DFT results

SiHCl2 adsorbed on Si-terminated tetragonal MoSi2(112) precovered with 1.8 C6H6 per nm², 1.65 nm² cell
functional: rev-vdW-DF2
net Bader charge on the adsorbate: -0.54 e
work function change on adsorption: 0.23 eV
highest harmonic wavenumber of the adsorbate: 1349 cm-1

EtOH adsorbed on bare β-Si3N4(10-10), molecularly adsorbed at 0.76 per nm²
functional: r²SCAN+rVV10
remark: a bond of the surface opens
net Bader charge on the adsorbate: 0.02 e
vacuum level shift on adsorption: -1.39 eV

CH3OH on PF3-precovered Mo(110) (3.6 PF3/nm²), 1.12 nm² surface supercell
functional: rev-vdW-DF2
net Bader charge on the adsorbate: 0.07 e
work function change on adsorption: -0.29 eV
highest harmonic wavenumber of the adsorbate: 3428 cm-1

SiH2(NEt2)2 adsorbed on bare hexagonal La2O3(0001), molecularly adsorbed at 0.62 per nm²
functional: r²SCAN+rVV10
net Bader charge on the adsorbate: 0.06 e
vacuum level shift on adsorption: -0.14 eV